First-principles data

BiIn2Se4I (#62) | r2SCAN+rVV10 | magnitude of the I quadrupole coupling constant 913 MHz | maximum iodine nuclear quadrupole resonance (NQR) frequency 270 MHz
CuAl2Si2O7F2 (Pnma) | r2SCAN+U | magnitude of the Al quadrupole coupling constant 2.36 MHz | maximum aluminum nuclear quadrupole resonance (NQR) frequency 0.672 MHz | silicon electric field gradient (V_zz) 1.72 ×10²¹ V/m² | Si quadrupolar asymmetry parameter η_Q 0.19 | fluorine electric field gradient (V_zz) 10.3 ×10²¹ V/m² | F quadrupolar asymmetry parameter η_Q 0.09
Cu4Au4Zn (#139) | DFT (r2SCAN) | magnitude of the Zn quadrupole coupling constant 10.5 MHz | maximum zinc nuclear quadrupole resonance (NQR) frequency 3.15 MHz
Ca2Ni2Ag (#71) | DFT (r2SCAN) | magnitude of the Ni quadrupole coupling constant 7.38 MHz | maximum nickel nuclear quadrupole resonance (NQR) frequency 3.69 MHz | silver electric field gradient (V_zz) 9.20 ×10²¹ V/m² | Ag quadrupolar asymmetry parameter η_Q 0.91